First-principles data

Calculations on a defect pair of a substitutional Pd impurity and a H interstitial in diamond cubic Si (charge 0, spin 1/2, about C1 symmetry, nucleus: Si with 4 Si at 2.35 to 2.36 Å, 3.85 Å from the atom with the most spin) with r²SCAN on HSE06 geometries (remark: the isotropic part lacks core polarization) yield an isotropic ²⁹Si hyperfine coupling a of -22.6 MHz and an axial ²⁹Si hyperfine coupling b (A∥ = a + 2b) of -3.76 MHz.